{"compound": "amorphous SiO₂ with a surface OH density of 4.1 nm⁻²", "system": "surface O atom (bonded to Si, and to Al of the adsorbate; 0.1 Å above the adsorbate-free surface's top heavy atom) beside the adsorbed product of the step O-H* + AlMe2(OiPr) → O-AlMe(OiPr)* + CH4, surface coverage 0.69 nm⁻²", "method": "r2SCAN+rVV10", "remark": "one small patch, and a learned potential made the glass; the surface is metastable, as it has a lower form; the product may have lower forms", "d(O–Si) [Å]": 1.57, "oxygen–aluminum bond distance to the adsorbate [Å]": 1.73}
{"compound": "amorphous In-Ga-Zn-O (In:Ga:Zn = 5:1:6)", "system": "In atom (bonded to 5 O; 2.23 Å from the defect) at an O vacancy holding two H (charge +2; as one H on metal and a hydroxyl; the missing O was bonded to 1 In and 2 Zn; nearest metals Zn at 1.9 Å, Zn at 2.0 Å, In at 2.2 Å, Zn at 2.7 Å and Zn at 3.1 Å)", "method": "DFT (r2SCAN)", "remark": "not checked against measurements; a learned potential made the glass; without the cell's charged background, about 0.2 eV higher per unit of positive charge; with the core hole its sign may differ", "initial-state In 1s core-level shift (CLS) from the mean In binding energy in the defect-free film [eV]": 0.04, "ΔE_B(In 1s, initial state) with respect to the same site in the defect-free cell [eV]": 0.14}